First-principles data

formula; system; functional; remark; result
free-standing (101) slab of polar orthorhombic (Pca21) ZrO2 with 8 cation layers; polar axis c, with 1 × (O²⁻ added on the positive face and O²⁻ taken off on the negative face) per 37 Å² cell; r2SCAN+rVV10; "not checked against measurements; the k-mesh can miss a band edge"; "ionisation energy (polarization's positive face) 6.54 eV; ionisation energy (polarization's negative face) 5.32 eV; electron affinity (polarization's positive face) 3.03 eV; electron affinity (polarization's negative face) 1.82 eV; calculated band gap (counting any surface states) 3.51 eV"
a free-standing (001) film of 6 cation layers cut from polar orthorhombic (Pca21) HfO2; polar axis c, at +1.5% biaxial strain, with 1 × (OH⁻ added on the positive face and H⁺ added on the negative face) per 27 Å² cell; one-shot HSE06 on r2SCAN+rVV10 orbitals and geometries; "this method missed its lab check; sensitive to the arrangement of H; the k-mesh can miss a band edge"; "ionisation energy (from the bulk band edge, polarization's positive face) 7.68 eV; ionisation energy (from the bulk band edge, polarization's negative face) 7.38 eV"
a free-standing (100) film of 7 cation layers cut from antipolar orthorhombic (Pbca) Hf0.5Zr0.5O2; indexed on a 10.0 × 5.2 × 5.1 Å cell, Hf and Zr in alternate planes, bare; HSE06 on r2SCAN+rVV10 geometries; "this method missed its lab check; the k-mesh can miss a band edge"; "ionisation energy (from the bulk band edge, face with the higher vacuum level) 8.66 eV; ionisation energy (from the bulk band edge, face with the lower vacuum level) 8.53 eV"
free-standing brookite TiO2 nanosheet with (010) faces and 6 cation layers; indices defined for lattice constants 9.2, 5.4, 5.1 Å, nothing adsorbed; one-shot HSE06 on r2SCAN+rVV10 orbitals and geometries; "this method missed its lab check; the k-mesh can miss a band edge"; ionisation energy (from the bulk band edge, mean of both faces) 8.12 eV